First-principles data

When Sc4NiGa in C2/c is calculated with DFT-r2SCAN, the energy of formation is -0.36 eV per atom.